{"compound": "Ti(CH3)2Cp2 adsorbed on Si-terminated C54-TiSi2(111) precovered with 5.5 I per nm²", "system": "1.82 nm² cell", "method": "rev-vdW-DF2", "remark": "the surface itself rearranges", "Bader charge on the adsorbate (net) [e]": -0.05, "adsorbate-induced work function change [eV]": 0.13, "highest harmonic wavenumber of the adsorbate [1/cm]": 3161}
{"compound": "COOH adsorbed on Cl-precovered Mo(321) with 7.2 Cl atoms per nm²", "system": "1.11 nm² cell", "method": "rev-vdW-DF2", "Bader charge on the adsorbate (net) [e]": -0.74, "adsorbate-induced work function change [eV]": 0.13, "highest harmonic wavenumber of the adsorbate [1/cm]": 3356}
{"compound": "CH2C(O)CC(CH)O adsorbed on O-precovered Ir(211) with 3.7 O atoms per nm²", "system": "1.09 nm² cell", "method": "rev-vdW-DF2", "Bader charge on the adsorbate (net) [e]": -0.92, "adsorbate-induced work function change [eV]": -0.51, "highest harmonic wavenumber of the adsorbate [1/cm]": 3075}
{"compound": "adsorbed CH2OH on Ru(0001) with preadsorbed CO at 9.8 per nm²", "system": "1.02 nm² cell", "method": "rev-vdW-DF2", "Bader charge on the adsorbate (net) [e]": -0.09, "adsorbate-induced work function change [eV]": -0.33, "highest harmonic wavenumber of the adsorbate [1/cm]": 3483}